Relaxed structures from a DFT study of SiI3CH3 adsorbed on Si/Ti-terminated Ti5Si3(0001)

They can include metastable forms and reference structures, such as a clean host or a free molecule. Learned potentials proposed many of the starting structures, and made any amorphous part.

A slab (CH3I3Si37Ti54, net moment 1.2 μB), relaxed in rev-vdW-DF2 with the first 48 atoms held:
98
Lattice="12.894 0 0 -6.447 11.1665 0 0 0 27.5" pbc="T T F"
Si 6.447 0.807 6
Si 2.525 1.458 6
Si 10.369 1.458 6
Ti 0 1.858 6
Ti 4.838 2.793 6
Ti 8.056 2.793 6
Si 0 4.529 6
Si 3.922 5.18 6
Si 8.972 5.18 6
Ti 6.447 5.58 6
Ti -1.609 6.515 6
Ti 1.609 6.515 6
Si 6.447 8.251 6
Si -2.525 8.902 6
Si 2.525 8.902 6
Ti 0 9.303 6
Ti -4.838 10.237 6
Ti 4.838 10.237 6
Ti 4.298 0 7.276
Ti 8.596 0 7.276
Ti -2.149 3.722 7.276
Ti 2.149 3.722 7.276
Ti -4.298 7.444 7.276
Ti 4.298 7.444 7.276
Ti 1.609 0.929 8.552
Ti 11.285 0.929 8.552
Ti 6.447 1.864 8.552
Si 3.922 2.264 8.552
Si 8.972 2.264 8.552
Si 0 2.915 8.552
Ti 4.838 4.651 8.552
Ti 8.056 4.651 8.552
Ti 0 5.586 8.552
Si -2.525 5.987 8.552
Si 2.525 5.987 8.552
Si 6.447 6.637 8.552
Ti -1.609 8.373 8.552
Ti 1.609 8.373 8.552
Ti 6.447 9.308 8.552
Si -3.922 9.709 8.552
Si 3.922 9.709 8.552
Si 0 10.36 8.552
Ti 4.298 0 9.829
Ti 8.596 0 9.829
Ti -2.149 3.722 9.829
Ti 2.149 3.722 9.829
Ti -4.298 7.444 9.829
Ti 4.298 7.444 9.829
Si 6.447 0.761 11.108
Si 2.549 1.472 11.079
Si 10.344 1.472 11.078
Ti 0 1.825 11.079
Ti 4.863 2.808 11.09
Ti 8.03 2.808 11.089
Si 0 4.498 11.116
Si 3.882 5.203 11.107
Si 9.011 5.202 11.108
Ti 6.447 5.551 11.09
Ti -1.579 6.533 11.056
Ti 1.579 6.533 11.056
Si 6.447 8.223 11.079
Si -2.553 8.918 11.116
Si 2.552 8.918 11.116
Ti 0 9.268 11.056
Ti -4.868 10.255 11.078
Ti 4.867 10.254 11.079
Ti 4.274 0.014 12.532
Ti 8.619 0.012 12.531
Ti 2.148 3.695 12.532
Ti 10.746 3.696 12.532
Ti 4.321 7.459 12.532
Ti 8.572 7.458 12.532
Ti 1.624 0.938 13.462
Ti 11.27 0.938 13.462
Ti 6.448 1.852 13.473
Ti 4.825 4.658 13.474
Ti 8.068 4.657 13.473
Ti 0 5.557 13.544
Ti -1.634 8.388 13.542
Ti 1.634 8.388 13.544
Ti 6.447 9.291 13.462
Si -2.515 5.993 13.59
Si 2.515 5.992 13.589
Si 0 10.349 13.589
Si 3.96 2.287 13.702
Si 8.935 2.286 13.701
Si 0 2.868 13.679
Si 6.447 6.593 13.702
Si -3.963 9.733 13.677
Si 3.964 9.733 13.679
I -0.005 5.123 16.414
I -2.017 8.614 16.409
I 2.012 8.611 16.412
Si -0.004 7.451 17.394
C -0.005 7.455 19.271
H 0.877 6.918 19.646
H -0.913 6.962 19.645
H 0.02 8.49 19.641

A slab (CH3I3Si37Ti54, net moment 1.5 μB), relaxed in rev-vdW-DF2 with the first 48 atoms held:
98
Lattice="12.894 0 0 -6.447 11.1665 0 0 0 27.5" pbc="T T F"
Si 6.447 0.807 6
Si 2.525 1.458 6
Si 10.369 1.458 6
Ti 0 1.858 6
Ti 4.838 2.793 6
Ti 8.056 2.793 6
Si 0 4.529 6
Si 3.922 5.18 6
Si 8.972 5.18 6
Ti 6.447 5.58 6
Ti -1.609 6.515 6
Ti 1.609 6.515 6
Si 6.447 8.251 6
Si -2.525 8.902 6
Si 2.525 8.902 6
Ti 0 9.303 6
Ti -4.838 10.237 6
Ti 4.838 10.237 6
Ti 4.298 0 7.276
Ti 8.596 0 7.276
Ti -2.149 3.722 7.276
Ti 2.149 3.722 7.276
Ti -4.298 7.444 7.276
Ti 4.298 7.444 7.276
Ti 1.609 0.929 8.552
Ti 11.285 0.929 8.552
Ti 6.447 1.864 8.552
Si 3.922 2.264 8.552
Si 8.972 2.264 8.552
Si 0 2.915 8.552
Ti 4.838 4.651 8.552
Ti 8.056 4.651 8.552
Ti 0 5.586 8.552
Si -2.525 5.987 8.552
Si 2.525 5.987 8.552
Si 6.447 6.637 8.552
Ti -1.609 8.373 8.552
Ti 1.609 8.373 8.552
Ti 6.447 9.308 8.552
Si -3.922 9.709 8.552
Si 3.922 9.709 8.552
Si 0 10.36 8.552
Ti 4.298 0 9.829
Ti 8.596 0 9.829
Ti -2.149 3.722 9.829
Ti 2.149 3.722 9.829
Ti -4.298 7.444 9.829
Ti 4.298 7.444 9.829
Ti 1.579 6.537 11.05
Si 6.448 0.76 11.109
Si 2.546 1.47 11.075
Si 10.344 1.472 11.079
Ti -0.001 1.824 11.078
Ti 4.861 2.807 11.09
Ti 8.029 2.808 11.088
Si 0 4.498 11.122
Si 3.882 5.204 11.109
Si 9.011 5.203 11.11
Ti 6.447 5.55 11.089
Ti -1.579 6.533 11.057
Si 6.447 8.223 11.079
Si -2.552 8.918 11.122
Si 2.556 8.92 11.117
Ti 0.003 9.266 11.051
Ti -4.869 10.254 11.077
Ti 4.867 10.255 11.081
Ti 4.267 0.019 12.528
Ti 8.624 0.014 12.534
Ti 2.149 3.685 12.528
Ti 10.746 3.693 12.532
Ti 4.326 7.462 12.534
Ti 8.57 7.458 12.533
Ti 1.625 0.938 13.462
Ti 11.265 0.937 13.466
Ti 6.446 1.858 13.472
Ti 4.83 4.653 13.473
Ti 8.07 4.658 13.478
Ti 1.607 8.372 13.529
Ti 6.444 9.287 13.466
Ti 0 5.563 13.561
Si -2.518 5.991 13.588
Si 2.52 5.985 13.563
Ti -1.628 8.385 13.559
Si -0.003 10.356 13.565
Si 3.96 2.286 13.707
Si 8.933 2.287 13.702
Si -0.001 2.867 13.676
Si 6.447 6.591 13.704
Si -3.964 9.732 13.675
Si 3.956 9.729 13.676
H 2.21 7.648 15.687
H 1.283 9.253 15.684
C 1.663 8.403 16.297
I 0.074 5.172 16.405
I -1.93 8.643 16.405
H 2.38 8.819 17.019
Si 0.226 7.574 17.183
I 0.479 7.721 19.641

A slab (CH3I3Si37Ti54, net moment 1.4 μB), relaxed in rev-vdW-DF2 with the first 48 atoms held:
98
Lattice="12.894 0 0 -6.447 11.1665 0 0 0 27.5" pbc="T T F"
Si 6.447 0.807 6
Si 2.525 1.458 6
Si 10.369 1.458 6
Ti 0 1.858 6
Ti 4.838 2.793 6
Ti 8.056 2.793 6
Si 0 4.529 6
Si 3.922 5.18 6
Si 8.972 5.18 6
Ti 6.447 5.58 6
Ti -1.609 6.515 6
Ti 1.609 6.515 6
Si 6.447 8.251 6
Si -2.525 8.902 6
Si 2.525 8.902 6
Ti 0 9.303 6
Ti -4.838 10.237 6
Ti 4.838 10.237 6
Ti 4.298 0 7.276
Ti 8.596 0 7.276
Ti -2.149 3.722 7.276
Ti 2.149 3.722 7.276
Ti -4.298 7.444 7.276
Ti 4.298 7.444 7.276
Ti 1.609 0.929 8.552
Ti 11.285 0.929 8.552
Ti 6.447 1.864 8.552
Si 3.922 2.264 8.552
Si 8.972 2.264 8.552
Si 0 2.915 8.552
Ti 4.838 4.651 8.552
Ti 8.056 4.651 8.552
Ti 0 5.586 8.552
Si -2.525 5.987 8.552
Si 2.525 5.987 8.552
Si 6.447 6.637 8.552
Ti -1.609 8.373 8.552
Ti 1.609 8.373 8.552
Ti 6.447 9.308 8.552
Si -3.922 9.709 8.552
Si 3.922 9.709 8.552
Si 0 10.36 8.552
Ti 4.298 0 9.829
Ti 8.596 0 9.829
Ti -2.149 3.722 9.829
Ti 2.149 3.722 9.829
Ti -4.298 7.444 9.829
Ti 4.298 7.444 9.829
Ti -1.579 6.538 11.044
Ti 1.58 6.537 11.043
Ti -4.87 10.255 11.045
Ti 4.869 10.254 11.045
Si 6.447 0.776 11.09
Si 2.552 1.469 11.133
Si 10.341 1.47 11.134
Ti 0 1.813 11.097
Ti 4.868 2.818 11.073
Ti 8.025 2.818 11.072
Si 0 4.498 11.126
Si 3.887 5.209 11.104
Si 9.006 5.209 11.104
Ti 6.446 5.559 11.083
Si 6.447 8.23 11.073
Si -2.566 8.926 11.138
Si 2.565 8.925 11.137
Ti 0 9.269 11.067
Ti 4.309 0.029 12.518
Ti 8.584 0.028 12.518
Ti 2.189 3.708 12.529
Ti 10.705 3.71 12.529
Ti 4.354 7.459 12.533
Ti 8.54 7.458 12.533
Ti 6.447 9.389 13.442
Ti 6.448 1.854 13.467
Si 0 2.998 13.527
Ti 4.838 4.664 13.473
Ti 8.056 4.664 13.473
Ti 0 5.662 13.494
Ti -1.628 8.388 13.536
Ti 1.627 8.387 13.535
Ti 1.619 0.934 13.636
Ti 11.276 0.934 13.637
Si -2.552 5.993 13.56
Si 2.552 5.993 13.558
Si -3.915 9.717 13.579
Si 3.915 9.717 13.58
Si -0.001 10.374 13.6
Si 3.98 2.298 13.675
Si 8.915 2.297 13.673
Si 6.447 6.606 13.726
Si 0.003 1.763 15.632
I 0 7.461 15.711
I 2.226 0.651 16.497
I 10.672 0.656 16.498
H -0.892 3.833 16.661
H 0.905 3.83 16.662
C 0.005 3.22 16.839
H 0.005 2.869 17.881

A slab (CH3I3Si37Ti54, net moment 1.1 μB), relaxed in rev-vdW-DF2 with the first 48 atoms held:
98
Lattice="12.894 0 0 -6.447 11.1665 0 0 0 27.5" pbc="T T F"
Si 6.447 0.807 6
Si 2.525 1.458 6
Si 10.369 1.458 6
Ti 0 1.858 6
Ti 4.838 2.793 6
Ti 8.056 2.793 6
Si 0 4.529 6
Si 3.922 5.18 6
Si 8.972 5.18 6
Ti 6.447 5.58 6
Ti -1.609 6.515 6
Ti 1.609 6.515 6
Si 6.447 8.251 6
Si -2.525 8.902 6
Si 2.525 8.902 6
Ti 0 9.303 6
Ti -4.838 10.237 6
Ti 4.838 10.237 6
Ti 4.298 0 7.276
Ti 8.596 0 7.276
Ti -2.149 3.722 7.276
Ti 2.149 3.722 7.276
Ti -4.298 7.444 7.276
Ti 4.298 7.444 7.276
Ti 1.609 0.929 8.552
Ti 11.285 0.929 8.552
Ti 6.447 1.864 8.552
Si 3.922 2.264 8.552
Si 8.972 2.264 8.552
Si 0 2.915 8.552
Ti 4.838 4.651 8.552
Ti 8.056 4.651 8.552
Ti 0 5.586 8.552
Si -2.525 5.987 8.552
Si 2.525 5.987 8.552
Si 6.447 6.637 8.552
Ti -1.609 8.373 8.552
Ti 1.609 8.373 8.552
Ti 6.447 9.308 8.552
Si -3.922 9.709 8.552
Si 3.922 9.709 8.552
Si 0 10.36 8.552
Ti 4.298 0 9.829
Ti 8.596 0 9.829
Ti -2.149 3.722 9.829
Ti 2.149 3.722 9.829
Ti -4.298 7.444 9.829
Ti 4.298 7.444 9.829
Ti -0.001 1.812 11.047
Ti -0.001 9.266 11.027
Si 6.447 0.761 11.124
Si 2.543 1.471 11.07
Si 10.349 1.471 11.07
Ti 4.859 2.806 11.086
Ti 8.035 2.806 11.085
Si -0.001 4.495 11.147
Si 3.886 5.201 11.102
Si 9.01 5.202 11.107
Ti 6.447 5.54 11.092
Ti -1.578 6.536 11.067
Ti 1.577 6.535 11.072
Si 6.447 8.212 11.092
Si -2.557 8.918 11.112
Si 2.556 8.918 11.102
Ti -4.871 10.25 11.079
Ti 4.87 10.25 11.082
Ti 4.238 0.03 12.525
Ti 8.657 0.028 12.522
Ti 2.161 3.697 12.528
Ti 10.736 3.696 12.529
Ti 4.308 7.447 12.543
Ti 8.582 7.446 12.544
Ti 1.622 0.909 13.451
Ti 11.272 0.912 13.452
Ti 6.448 1.931 13.452
Ti 4.821 4.653 13.478
Ti 8.071 4.653 13.482
Ti -1.586 8.379 13.509
Ti 1.604 8.395 13.5
Ti 6.45 9.279 13.477
Si -0.002 10.45 13.461
Si 0.005 2.831 13.602
Ti -0.001 5.471 13.633
Si -2.505 5.994 13.614
Si 2.498 5.995 13.624
Si 3.953 2.287 13.716
Si 8.942 2.285 13.714
Si 6.445 6.589 13.695
Si -3.942 9.706 13.68
Si 3.949 9.709 13.684
I 0.091 8.57 15.888
I -0.165 4.566 16.431
H 3.003 6.41 16.632
Si 0.739 6.61 17.605
C 2.611 6.518 17.655
H 3.016 7.438 18.102
H 2.928 5.656 18.261
I -0.163 6.859 19.896
